DFT results

We ran r2SCAN on RhCo$_2$ (Cm, No. 8) and found that its total magnetic moment per atom is 1.53 Bohr magnetons per atom. We ran r2SCAN+U on SrFe$_2$S$_4$O$_{12}$ (P2/m, No. 10) and found that its total magnetic moment per atom is 0.00 Bohr magnetons per atom. When MnRb$_2$I$_6$ (Fm$\bar{3}$m, No. 225) is calculated with r2SCAN+U+rVV10, the total magnetic moment per atom is 0.34 Bohr magnetons per atom. We ran r2SCAN on Pt$_3$Pd$_3$Rh$_2$ (Immm, No. 71) and found that its total magnetic moment per atom is 0.58 Bohr magnetons per atom.